Formula; Space group; Method; Remark; Energy of mixing from NaLaTi2O6 and NaLaZr2O6 in the Cmmm structure [meV/atom]
NaLaZrTiO6; P2/m; AM05+U; doubtful: it includes the strain energy of another functional's geometry; 9.007